DFT results

Task: estimate the BEEF-vdW, on RPBE's structures result for the (100) surface of rock-salt YBi (space group Fm-3m) (slab: large).
Answer: adsorption energy of CO by BEEF-vdW -0.64 eV

Task: estimate the r2SCAN meta-GGA result for CsNaSr<sub>6</sub>Nb<sub>16</sub>O<sub>32</sub> (space group Pm, no. 6).
Answer: density 5.71 g/cm³, energy above competing phases 22 meV/atom, cohesive energy 6.48 eV/atom and states at Fermi level 0.08 per eV per atom

Q: What does HSE06 hybrid DFT give for Rb<sub>2</sub>BaTa<sub>2</sub>O<sub>7</sub> (space group I4/mmm, no. 139)?
A: The theoretical band gap is 3.59 eV.

Task: estimate the r2SCAN+U result for Cu<sub>3</sub>VO<sub>4</sub> (space group P-1, no. 2).
Answer: volume 11.5 Å³/atom

Q: What does r2SCAN meta-GGA give for Ti<sub>2</sub>AlGe<sub>3</sub> (space group Amm2, no. 38)?
A: The volume is 15.8 Å³/atom.

Q: What does r2SCAN meta-GGA give for TlLa4AlTiTa4O20 (space group P-1)?
A: The density is 6.73 g/cm³, the energy above competing phases is 74 meV/atom and the cohesive energy is 6.98 eV/atom.

Task: estimate the r2SCAN meta-GGA result for Na5IO6 (space group C2/m).
Answer: shear modulus 38 GPa and Young's modulus 95 GPa

Task: estimate the G0W0 with spin-orbit coupling result for BaPdS<sub>2</sub> (space group Cmcm, no. 63).
Answer: theoretical band gap 1.07 eV

Task: estimate the r2SCAN+rVV10 result for ThNi<sub>3</sub> (space group P6<sub>3</sub>/mmc, no. 194).
Answer: formation energy -0.31 eV/atom

Task: estimate the the study of a defect (r2SCAN+rVV10, against HSE06's band edges) result for interstitial H in YSnO2F (space group P4/nmm).
Answer: defect's formation energy in mid-gap, under the growth that favours it 1.59 eV

Q: What does HSE06, as a correction to r2SCAN+rVV10 give for the (010) surface of K2MgTe2 (space group Ibam)?
A: The ionisation energy by HSE06 at the most stable face is 4.55 eV and the electron affinity by HSE06 is 1.29 eV.

Q: What does r2SCAN meta-GGA give for NiTi<sub>8</sub>O<sub>18</sub> (space group C2/m, no. 12)?
A: The formation energy is -3.01 eV/atom.